Simulation summary

We ran PET-MAD-S 1.6 (machine-learned potential) on a Ge(P) center (next to 4 Al) in trigonal ordered Ga₀.₅Al₂.₅N₂P [P3m1, #156] (on 1 of 8 sublattice sites) and found that its ΔE_sub is 1.72 eV. When an Al(In) center (site 1 of 2) in tetragonal MnPt₁₂In₃ [P4/mmm, #123] (on 1 of 6 sublattice sites) is calculated with PET-OMat-S (machine-learned potential), the ΔE_sub is -1.22 eV. We ran rVV10 on a Cl(Se) center in orthorhombic ordered PbS₀.₇₅Se₀.₂₅ [Pmmm, #47] (on 1 of 4 sublattice sites) (remark: doubtful) and found that its ΔE_sub is -0.56 eV. When Al substituting for Pd (site 3 of 3) in vysotskite (PdS) [P42/m] (1 in 16) is calculated with PBEsol, the ΔE_sub is -0.93 eV.